{"compound": "InGa6AlP8", "space_group": "P1", "method": "DFT-r2SCAN", "lattice parameter a [Å]": 3.878, "b lattice parameter [Å]": 6.840, "unit-cell edge length c [Å]": 13.46}
{"compound": "Sn2Ge5Se2Te5", "space_group": "Cm", "system": "substitutional S impurity at the Se site (next to 6 Ge), on 1 of 6 sublattice sites", "method": "DFT-r2SCAN", "lattice parameter a [Å]": 7.809, "b lattice parameter [Å]": 4.192, "unit-cell edge length c [Å]": 24.32, "doped-site bond distance d_avg, averaged over the 6 nearest neighbours [Å]": 2.959, "relative change in volume per atom [%]": -0.251}
{"compound": "Y5Ru2Ga", "space_group": "Fmmm", "system": "substitutional Al impurity at the Ga site, on 1 of 4 sublattice sites", "method": "DFT-r2SCAN", "lattice parameter a [Å]": 10.77, "b lattice parameter [Å]": 10.78, "unit-cell edge length c [Å]": 13.53, "doped-site bond distance d_avg, averaged over the 10 nearest neighbours [Å]": 3.278, "relative change in volume per atom [%]": 0.459}
{"compound": "LaAuOS", "space_group": "Cmme", "method": "DFT-r2SCAN", "lattice parameter a [Å]": 5.857, "b lattice parameter [Å]": 5.870, "unit-cell edge length c [Å]": 9.091}
{"compound": "L12 TaRh3", "space_group": "Pm-3m", "system": "Sr substituting for Ta, 1 in 8", "method": "DFT-r2SCAN", "lattice parameter a [Å]": 3.891, "doped-site bond distance d_avg, averaged over the 12 nearest neighbours [Å]": 2.862, "relative change in volume per atom [%]": 2.103}
{"compound": "Zr2WTi2C5", "space_group": "R3m", "system": "substitutional Hf impurity at the Zr site (site 1 of 2), on 1 of 8 sublattice sites", "method": "DFT-r2SCAN", "lattice parameter a [Å]": 3.170, "unit-cell edge length c [Å]": 38.83, "doped-site bond distance d_avg, averaged over the 6 nearest neighbours [Å]": 2.289, "relative change in volume per atom [%]": -0.237}
{"compound": "Ba3PtO4", "space_group": "I4/mmm", "system": "substitutional Li impurity at the Pt site, on 1 of 4 sublattice sites", "method": "DFT-r2SCAN", "lattice parameter a [Å]": 6.388, "unit-cell edge length c [Å]": 7.152, "doped-site bond distance d_avg, averaged over the 4 nearest neighbours [Å]": 2.044, "relative change in volume per atom [%]": 0.168}
{"compound": "CuPbAsS3", "space_group": "Pmn21", "system": "substitutional P impurity at the S site (site 3 of 4), on 1 of 12 sublattice sites", "method": "DFT-r2SCAN", "lattice parameter a [Å]": 7.520, "b lattice parameter [Å]": 8.129, "unit-cell edge length c [Å]": 9.091, "doped-site bond distance d_avg, averaged over the 2 nearest neighbours [Å]": 2.308, "relative change in volume per atom [%]": 0.042}
{"compound": "Heusler VCo2Ga", "system": "substitutional Al impurity at the Co site, on 1 of 16 sublattice sites", "method": "DFT-PBEsol", "lattice parameter a [Å]": 5.710, "doped-site bond distance d_avg, averaged over the 8 nearest neighbours [Å]": 2.547, "relative change in volume per atom [%]": 1.385}
{"compound": "Sc2CuAl", "space_group": "P4/mmm", "method": "DFT-r2SCAN", "lattice parameter a [Å]": 3.249, "unit-cell edge length c [Å]": 6.914}
{"compound": "CoNi", "system": "(001) film, ~8 Å slab cut parallel to the {10-11} planes of the hexagonal parent structure", "method": "DFT-PBEsol", "lattice parameter a [Å]": 2.442, "b lattice parameter [Å]": 9.009, "nearest-neighbor distance averaged over all atoms [Å]": 2.395, "geometric thickness (center to center of the outermost atoms) [Å]": 5.849}
{"compound": "Ba7Sb4O", "space_group": "C2/m", "method": "DFT-r2SCAN", "lattice parameter a [Å]": 18.20, "b lattice parameter [Å]": 5.769, "unit-cell edge length c [Å]": 12.49}
{"compound": "NbSnS2Se2", "space_group": "P-3m1", "system": "substitutional In impurity at the Sn site, on 1 of 4 sublattice sites", "method": "r²SCAN+rVV10", "lattice parameter a [Å]": 3.597, "unit-cell edge length c [Å]": 11.85, "doped-site bond distance d_avg, averaged over the 6 nearest neighbours [Å]": 2.583, "relative change in volume per atom [%]": -1.730}
{"compound": "Cs2HgI4", "space_group": "P21", "method": "DFT-PBEsol", "lattice parameter a [Å]": 7.809, "b lattice parameter [Å]": 8.339, "unit-cell edge length c [Å]": 10.86}
{"compound": "Ba2OsBiO6", "space_group": "R-3", "system": "substitutional S impurity at the O site, on 1 of 18 sublattice sites", "method": "DFT-HSE06", "remark": "not the ground state", "lattice parameter a [Å]": 6.079, "unit-cell edge length c [Å]": 14.88, "average distance from the dopant site to its nearest neighbor [Å]": 2.354, "relative change in volume per atom [%]": 3.489}
{"compound": "TiMn2", "space_group": "Fd-3m", "system": "substitutional Mg impurity at the Mn site, on 1 of 16 sublattice sites", "method": "DFT-r2SCAN", "remark": "doubtful", "lattice parameter a [Å]": 6.965, "doped-site bond distance d_avg, averaged over the 6 nearest neighbours [Å]": 2.591, "relative change in volume per atom [%]": 7.482}
{"compound": "ordered Ba0.5Sr0.5O", "space_group": "P-6m2", "system": "substitutional Cl impurity at the O site, on 1 of 18 sublattice sites", "method": "DFT-r2SCAN", "lattice parameter a [Å]": 3.700, "unit-cell edge length c [Å]": 6.513, "doped-site bond distance d_avg, averaged over the 6 nearest neighbours [Å]": 2.909, "relative change in volume per atom [%]": 3.083}
{"compound": "MgZrTiO5", "space_group": "Cmc21", "system": "substitutional Nb impurity at the Ti site, on 1 of 6 sublattice sites", "method": "DFT-r2SCAN", "lattice parameter a [Å]": 3.831, "b lattice parameter [Å]": 10.08, "unit-cell edge length c [Å]": 10.36, "doped-site bond distance d_avg, averaged over the 6 nearest neighbours [Å]": 2.009, "relative change in volume per atom [%]": 1.076}
{"compound": "ZrSiO4", "space_group": "I41/amd", "system": "As substituting for Si, 1 in 6", "method": "DFT-r2SCAN", "lattice parameter a [Å]": 6.651, "unit-cell edge length c [Å]": 6.084, "doped-site bond distance d_avg, averaged over the 4 nearest neighbours [Å]": 1.795, "relative change in volume per atom [%]": 2.311}
{"compound": "Zr3Ta2C5", "system": "(100) film, thickness ≈ 14 Å, indexed as {211} in the underlying cubic cell", "method": "DFT-PBEsol", "lattice parameter a [Å]": 3.225, "b lattice parameter [Å]": 7.915, "nearest-neighbor distance averaged over all atoms [Å]": 2.179, "geometric thickness (center to center of the outermost atoms) [Å]": 12.80}
{"compound": "Hf4ZrS8Te2", "system": "sheet", "method": "DFT-HSE06", "lattice parameter a [Å]": 3.730, "b lattice parameter [Å]": 32.09, "geometric thickness (center to center of the outermost atoms) [Å]": 4.032}
{"compound": "Cu2CdGeSe2Te2", "space_group": "Fmm2", "method": "DFT-r2SCAN", "lattice parameter a [Å]": 8.447, "b lattice parameter [Å]": 8.490, "unit-cell edge length c [Å]": 11.52}
{"compound": "ordered InP0.75Sb0.25", "space_group": "Pmm2", "system": "substitutional Pb impurity at the In site (next to 2 P and 2 Sb), on 1 of 16 sublattice sites", "method": "DFT-r2SCAN", "lattice parameter a [Å]": 4.282, "b lattice parameter [Å]": 8.694, "unit-cell edge length c [Å]": 6.065, "doped-site bond distance d_avg, averaged over the 4 nearest neighbours [Å]": 2.824, "relative change in volume per atom [%]": 1.254}
{"compound": "HfTeSe4", "system": "substitutional Cl impurity at the Se site (next to 2 Hf and 1 Te) in a sheet, on 1 of 24 sublattice sites", "method": "DFT-r2SCAN", "lattice parameter a [Å]": 3.891, "b lattice parameter [Å]": 6.847, "geometric thickness (center to center of the outermost atoms) [Å]": 3.188, "doped-site bond distance d_avg, averaged over the 3 nearest neighbours [Å]": 2.809, "per-atom area change ΔA/A_0 [%]": 1.357}
{"compound": "Pb7Se4Te3", "space_group": "Cm", "system": "substitutional I impurity at the Se site (site 4 of 4), on 1 of 12 sublattice sites", "method": "DFT-PBEsol", "lattice parameter a [Å]": 7.714, "b lattice parameter [Å]": 4.431, "unit-cell edge length c [Å]": 25.46, "doped-site bond distance d_avg, averaged over the 6 nearest neighbours [Å]": 3.329, "relative change in volume per atom [%]": 1.490}
{"compound": "Ca2CdI6", "space_group": "P-31m", "method": "HSE06+D3", "lattice parameter a [Å]": 7.683, "unit-cell edge length c [Å]": 7.158, "volumetric mass density [g/cc]": 4.329, "nearest-neighbor distance averaged over all atoms [Å]": 3.050, "average layer spacing d_avg [Å]": 7.158}
{"compound": "MgTe", "space_group": "F-43m", "system": "Au substituting for Mg, 1 in 27", "method": "DFT-r2SCAN", "lattice parameter a [Å]": 6.460, "doped-site bond distance d_avg, averaged over the 4 nearest neighbours [Å]": 2.766, "relative change in volume per atom [%]": -0.285}
{"compound": "orthorhombic CaZrO3", "system": "substitutional Ti impurity at the Ca site, on 1 of 8 sublattice sites", "method": "DFT-HSE06", "lattice parameter a [Å]": 5.720, "b lattice parameter [Å]": 7.997, "unit-cell edge length c [Å]": 5.567, "doped-site bond distance d_avg, averaged over the 8 nearest neighbours [Å]": 2.577, "relative change in volume per atom [%]": -0.895}
{"compound": "Pd5Cu2Sb", "space_group": "C2/m", "method": "DFT-r2SCAN", "lattice parameter a [Å]": 5.746, "b lattice parameter [Å]": 5.746, "unit-cell edge length c [Å]": 7.666}
{"compound": "Au6Sn2Bi", "space_group": "C2/c", "system": "Mn substituting for Bi, 1 in 4", "method": "DFT-r2SCAN", "lattice parameter a [Å]": 11.69, "b lattice parameter [Å]": 9.230, "unit-cell edge length c [Å]": 7.854, "doped-site bond distance d_avg, averaged over the 10 nearest neighbours [Å]": 2.933, "relative change in volume per atom [%]": -0.793}
{"compound": "Ti2Ta2NbRu5", "space_group": "P4/mmm", "system": "substitutional Fe impurity at the Ru site (13-fold site), on 1 of 20 sublattice sites", "method": "DFT-r2SCAN", "lattice parameter a [Å]": 3.074, "unit-cell edge length c [Å]": 16.12, "relative change in volume per atom [%]": -0.494}
{"compound": "trirutile WV2O6", "system": "substitutional Au impurity at the W site, on 1 of 4 sublattice sites", "method": "DFT-r2SCAN", "lattice parameter a [Å]": 4.622, "unit-cell edge length c [Å]": 8.948, "doped-site bond distance d_avg, averaged over the 6 nearest neighbours [Å]": 2.226, "relative change in volume per atom [%]": 0.956}